DFT results

formula	symmetry	system	theory	remark	result
HfTa2Pt2S10	C2/m	pressure: 1.5 GPa	rev-vdW-DF2	-	atomic volume 19.2 Å³/atom
SnPbSi4CGe5	R3	-	PBEsol	-	ΔHf 0.29 eV/atom
C6Al2Cl10N2S4	P-1	+2% uniaxial strain along [001]	r2SCAN+D3(BJ)	-	E_strained − E_unstrained 0.236 meV atom⁻¹; tension-positive uniaxial stress 0.170 GPa
Na2SiS3	C2/m	-	SG4	-	ΔHf -0.95 eV/atom
Mo3Al2	P4/mbm	pressure: 10 GPa	r2SCAN	-	atomic volume 14.5 Å³/atom
Y8C2BiAs3	Amm2	-	BEEF-vdW	doubtful: it includes the strain energy of another functional's geometry	ΔHf -0.79 eV/atom
PbCd2SeTe2	P3m1	-	PBEsol	-	electron effective mass m* 0.24 m0
MgBeZn4Se6	P3m1	-	SevenNet-0 (machine-learned potential)	-	atomic volume 23.1 Å³/atom
Pt3Si4	C2/m	-	PBEsol	-	unit-cell parameter a 6.645 Å; length of lattice vector b 3.851 Å; lattice parameter c 8.949 Å; mass density 10.45 g/cm^3; mean nearest-neighbor separation 2.449 Å; lattice angle β of the conventional cell 104.6 °
KIrSe2	R-3m	-	DD-r2SCANH	-	calculated band gap 1.83 eV
Sc3Au2Cu	P-3m1	-	BLYP	-	atomic volume 19.6 Å³/atom
ScInAl2O6	P-3m1	-	PBEsol	-	ΔHf -2.88 eV/atom